At the r²SCAN with HSE06 band edges level, an interstitial palladium atom in zinc-blende aluminum arsenide (growth conditions chosen to minimise the dopant's formation energy, Pd chemical potential -0.75 eV referenced to the element) (remark: a lower state may be missing; not checked against measurements) shows an energy of formation for net charge +2 with the electron chemical potential at the VBM of 1.40 eV, an energy of formation for net charge +1 with the electron chemical potential at the VBM of 1.31 eV, an energy of formation for net charge 0 with the electron chemical potential at the VBM of 1.66 eV and a formation energy with the Fermi level at midgap of 1.66 eV.